First-principles data

r2SCAN gives a Lu substitutional on Zr in ScZrF<sub>6</sub> (#225) (1 in 4) a lattice parameter a of 8.277 Å, a ⟨d⟩ from the doped site to its 6 NNs of 2.124 Å and a relative change in mean atomic volume of 0.655 %.
r2SCAN gives a Na substitutional on Mg in Mg<sub>2</sub>Pb<sub>3</sub>S<sub>5</sub> (#12) (1 in 6) a lattice parameter a of 6.904 Å, a lattice parameter b of 3.981 Å, a lattice parameter c of 16.94 Å, a ⟨d⟩ from the doped site to its 6 NNs of 2.864 Å and a relative change in mean atomic volume of 0.517 %.
r2SCAN predicts that V<sub>3</sub>B<sub>2</sub> (#127) has a lattice parameter a of 5.701 Å, a lattice parameter c of 3.007 Å, a ρ of 5.928 g/cm^3, a mean NN distance of 2.081 Å and a separation of the closest pair of atoms of 1.786 Å. In the lab, it shows a = 5.745, c = 3.032 Å (D5a, tetragonal) and a density of 5.83 g/cm³ (X-ray).
r2SCAN predicts that a Ta substitutional on Y in Y<sub>2</sub>CuGeBi (#194) (1 in 12) has a lattice parameter a of 4.245 Å, a lattice parameter c of 14.91 Å, a ⟨d⟩ from the doped site to its 9 NNs of 2.889 Å and a relative change in mean atomic volume of -2.295 %.
r²SCAN+rVV10 gives W substituting for Zr in ZrTiSe4 (P2/m) (1 in 4) a lattice parameter a of 6.139 Å, a lattice parameter b of 3.609 Å, a lattice parameter c of 6.249 Å, a ⟨d⟩ from the doped site to its 6 NNs of 2.554 Å and a relative change in mean atomic volume of -3.200 %.
r2SCAN predicts that wurtzite CdS (P63mc) has a lattice parameter a of 4.164 Å and a lattice parameter c of 6.766 Å. Experimentally, it has a = 4.137, c = 6.716 Å (hexagonal).
r2SCAN gives a nanosheet of tungsten diselenide a lattice parameter a of 3.314 Å and a distance between the outermost atomic planes of 3.322 Å.
r2SCAN gives an In substitutional on Pb (9-fold site) in Sr<sub>5</sub>Pb<sub>3</sub>F (#69) (1 in 12) a lattice parameter a of 12.27 Å, a lattice parameter b of 12.37 Å, a lattice parameter c of 16.03 Å, a ⟨d⟩ from the doped site to its 9 NNs of 3.487 Å and a relative change in mean atomic volume of 0.153 %.
r2SCAN predicts that Sb substituting for Ti in Ba3HfTi2O9 (P-3m1) (1 in 6) has a lattice parameter a of 5.752 Å, a lattice parameter c of 7.048 Å, a ⟨d⟩ from the doped site to its 6 NNs of 1.993 Å and a relative change in mean atomic volume of 1.106 %.
HSE06+D3 gives GeGaBiS (P3m1) a lattice parameter a of 3.962 Å, a lattice parameter c of 8.046 Å, a ρ of 5.822 g/cm^3, a mean NN distance of 2.487 Å and a mean separation ⟨d⟩ between sulfur and its 3 closest neighbors of 2.449 Å.
r2SCAN gives Ca<sub>2</sub>Mg<sub>6</sub>Y (#191) a lattice parameter a of 9.144 Å and a lattice parameter c of 3.480 Å.
HSE06 predicts that BeCN<sub>2</sub> (#122) has a lattice parameter a of 7.765 Å and a lattice parameter c of 5.021 Å.